Computed values

According to PBEsol+DMFT, Ba2CoPtN (space group P4/mmm) (at 4 GPa) has a calculated electronic band gap of 0.00 eV. According to PBEsol+SOC, Fe3Mo (space group Pm-3n) (remark: doubtful) has a magnetization M of 1.41 μB/atom. At the HSE12s level, SnAu3Cu2 (space group No. 65) shows a mean atomic volume of 16.7 A^3/atom. At the r2SCAN meta-GGA level, Hf3LiO6 (space group No. 8) shows a mean atomic volume of 12.1 A^3/atom. At the DFT (PBEsol) level, Ti3HfC4 (space group Cmmm) (-3% biaxial strain in the (001) plane, other dimensions held) shows a calculated electronic band gap of 0.00 eV. At the r²SCAN+rVV10 level, AuSnBi (space group F-43m) shows a density ρ of 10.86 g cm⁻³, an average nearest-neighbor distance ⟨dNN⟩ of 2.965 angstrom, a unit cell dimension a of 6.846 angstrom and a shortest Au–X distance (X any atom) of 2.965 angstrom. According to HSE06 hybrid DFT, PbGeAl2F10 (space group No. 5) has a calculated min. direct gap of 6.253 eV. According to r2SCAN meta-GGA, Nb3CAs (space group Cmcm) (on the lattice of V3CAs) has a Debye temperature from elastic constants of 574.4 K. At the rVV10 level, GaPt5As (space group No. 123) shows a formation energy per atom of -0.28 eV per atom. According to WC, Al2Mo5C2N (space group No. 166) (under 15 GPa pressure) has a D(E) averaged from about 0.2 eV below to about 0.2 eV above EF of 0.883 states/eV per atom. At the DFT-LDA level, Hg2Mg5S4Se3 (space group R3m) shows a calculated electronic band gap of 0.40 eV. According to r²SCAN+rVV10, CuNi2Te6 (space group No. 12) has a D(E) averaged from about 0.2 eV below to about 0.2 eV above EF of 0.552 states/eV per atom.